First-principles data

Compound	Symmetry	System	Method	Electron affinity [eV]
monoclinic AuAlS2 (gold aluminum sulfide)	P2/c, no. 13	(110) surface, 6.3 Å film	hybrid DFT (HSE06)	3.81